Simulation summary

Task: estimate the r²SCAN+SOC result for In on the Ga site (site 3 of 3) in La₂IrPt₃Ga₄ in C222 (sublattice concentration 1/12).
Answer: electronic DOS in a window of about ±0.4 eV centered on the Fermi energy 0.529 states/eV per atom

Q: What does PBEsol give for Mo₂RhNi in I4/mmm (remark: without LO-TO splitting)?
A: The highest-frequency Γ mode without LO–TO splitting is 228 cm^-1.

Q: What does HSE06 give for a (001)-oriented surface of V₃WCr in C2/m (17.5 Å thick film)?
A: The workfunction is 3.72 eV.

Task: estimate the HSE06 result for an ultrathin sheet of Hf₃Ti₂Se₈Te₂.
Answer: E_vac − E_CBM 5.00 eV